bare (0001)-oriented ruthenium surface, surface Ru atom (bonded to 9 Ru, and to 2 C of the adsorbate; 0.1 Å above the adsorbate-free surface's top heavy atom; one of 3 alike) beside intact adsorbed benzaldehyde, coverage = 0.99/nm2 by PBEsol ΔSCF on r2SCAN+rVV10 geometries (remark: its lab check passed, but had no case like this) -> Ru 3d5/2 BE (vs. EF, one-point calibration to experiment) 279.72 eV, Ru 3d5/2 binding energy shift relative to the substrate peak -0.27 eV